intermetallic Mn4Co5Ni [P4/mmm] by DFT-PBEsol => volume per atom 10.9 Å^3/atom
ordered InSe0.5S0.5 [Pmn2_1] by DFT (LDA) (remark: doubtful: it includes the strain energy of another functional's geometry) => formation energy from the elements -0.52 eV/atom
silver nickel gallium fluoride (Ag2NiGaF8) [Cmmm], (010)-oriented surface, 3.7 Å film by DFT-PBEsol => surface energy γ 0.15 J/m²
Au4In2Sb [P21/m], neutral In-on-Sb antisite, 28-atom cell, from the pure elements by DFT (r2SCAN) => formation enthalpy -0.44 eV